* Co4Ni5Pt (No. 38): PET-OMat-S (machine-learned potential) E_f 0.0 eV per atom
* Cs2LiAlCl6 (No. 164): r2SCAN E_f -2.1 eV per atom